Computed values

Formula  Space group  Case  Method  Remark  Work function φ [eV]
(001)-oriented orthorhombic Ti2NbAl9 surface  Immm, #71  d_slab = 5.7 Å  r2SCAN  -  4.42
CaMg5Ag2  Immm  (100) surface, 5.4 Å film  AM05  -  2.87
Ta2WC3  I4/mmm  (110) surface, 8.8 Å film  PBEsol  -  3.92
(110)-oriented tetragonal Hf3Zr2C5 surface  I4/mmm, #139  d_slab = 6.9 Å  r2SCAN  -  3.77
(110)-oriented tetragonal TiNbWAl surface  P4mm, #99  d_slab = 9.2 Å  TM  -  4.72
(110)-oriented tetragonal TaPd surface  P4/nmm, #129  d_slab = 9.3 Å  MGGAC  -  4.65
V2RhGa  I4/mmm  (100) surface, 8.2 Å film  HSEsol  -  4.58
Sc3Pt2Ga3  -  (10-10)-cut slab, ~12 Å thick, indexed on the ordered crystal's axes, outermost Pt replaced by Ir  PBEsol  -  3.53
(001)-oriented monoclinic Au2Ag3 surface  C2/m, #12  d_slab = 4.5 Å  PBEsol  -  4.52
(10-10)-oriented hexagonal ScAu5 surface  P-62m, #189  d_slab = 13.0 Å  PBEsol  -  4.83
(110)-oriented tetragonal RuPdGa2 surface  P4/mmm, #123  d_slab = 4.3 Å  mBEEF  -  4.87
Ru4NiSi5  C2/m  (100) surface, 17.6 Å film  TM  -  4.87
(100)-oriented tetragonal MgLaIrSi2 surface  I-4m2, #119  d_slab = 8.2 Å  HSE06  -  3.59
NbTi2C3  P-3m1  (10-10) surface, 10.7 Å film  LDA  -  4.24
Ag7Cu  Cmmm  (100) surface, 15.5 Å film  r2SCAN  -  4.18
(001)-oriented cubic PdHg surface  P2_13, #198  d_slab = 5.2 Å  WC  doubtful  3.88
Co5Pd3  R3m  (11-20) surface, 3.9 Å film  r2SCAN  -  4.47
Pt2Zn4AlSi  -  (11-20) film, about 10 Å thick (on the ordered crystal's own axes), with Rh for the outermost Pt  PBEsol  -  4.76
(010)-oriented monoclinic BaCaZn surface  C2/m, #12  d_slab = 8.9 Å  PBEsol  -  2.59
(100)-oriented tetragonal ZrRhAg2 surface  I4/mmm, #139  d_slab = 7.6 Å  HSEsol  doubtful  4.19
NbW2Mo  -  (010)-cut slab, ~9 Å thick, indexed on the ordered crystal's axes, outermost Mo replaced by Co  HSE06  -  4.39
(010)-oriented double perovskite La2ZnRhO6 surface  -  d_slab = 8.5 Å  PBEsol  -  5.04
(001)-oriented orthorhombic LaZnAl surface  Pnma, #62  d_slab = 11.2 Å  HSE06  -  2.82
Ru2IrO6  -  (0001) film, about 8 Å thick ({111} on the underlying cubic axes)  rVV10  -  5.52
copper germanium telluride  -  (010)-cut slab, film thickness ~13 Å  vdW-DF-C09  -  4.58
(100)-oriented tetragonal LaRhAgGa2 surface  P4/nmm, #129  d_slab = 4.3 Å  r2SCAN  -  3.78
Cu3ZnAl2  Imma  (001) surface, 18.8 Å film  r2SCAN  doubtful  4.77
(100)-oriented orthorhombic Ti2VO6 surface  Pnnm, #58  d_slab = 7.0 Å  PBEsol  -  5.06
LaAg2Zn  -  (11-20)-cut slab, ~11 Å thick, indexed on the ordered crystal's axes, outermost Ag replaced by Li  PBEsol  -  3.18
BaAuSn  -  (11-20)-cut slab, approximately 12 Å thick, with Pb on the outermost Sn sites  PBEsol  -  3.54
Ag2Cu3  P4/mmm  (101) surface, 8.3 Å film  r²SCAN+SOC  -  4.30
(010)-oriented monoclinic CoAl2Si2 surface  C2/m, #12  d_slab = 3.7 Å  HSE06  -  4.64